First-principles data

HSE06 predicts that a zinc substitutional on gallium adjacent to a manganese substitutional on gallium in wurtzite GaN (charge state -1, S = 2, approximately Cs symmetry) has a net spin on all the Ga atoms of 0.10 electrons, a net spin on all the Mn atoms of 3.84 electrons, a net spin on all the N atoms of 0.06 electrons and a net spin on all the Zn atoms of 0.00 electrons.
r2SCAN on HSE06 geometries predicts that a lithium substitutional on gallium in zinc-blende GaP (defect charge -1, electron spin 1/2, point symmetry close to C_3v) has a net spin on all the Ga atoms of 0.06 electrons, a net spin on all the Li atoms of 0.05 electrons and a net spin on all the P atoms of 0.89 electrons.